Simulation summary

* c-In2O3, N–Zn defect pair (N_O–Zn_In), charge -1, spin 1/2, on the In site with 6 O at a mean 2.19 Å, about C1 symmetry, nucleus: In with 1 N at 2.16 Å and 5 O at 2.18 to 2.24 Å, 2.16 Å from the atom with the most spin: r2SCAN on HSE06 geometries (remark: the isotropic part lacks core polarization) isotropic hyperfine coupling constant a_iso for ¹¹⁵In -202 MHz, axial component of the ¹¹⁵In hyperfine tensor, (A∥ − a_iso)/2 -3.63 MHz
* InP, antisite In on the P sublattice, charge -1, spin 1/2, about Cs symmetry, nucleus: In with 4 In at 2.63 to 2.79 Å, part of the defect and with the most spin: r2SCAN on HSE06 geometries (remark: the isotropic part lacks core polarization; in a test radical the isotropic part was over 25% off the all-electron value) isotropic hyperfine coupling constant a_iso for ¹¹⁵In -166 MHz, axial component of the ¹¹⁵In hyperfine tensor, (A∥ − a_iso)/2 140 MHz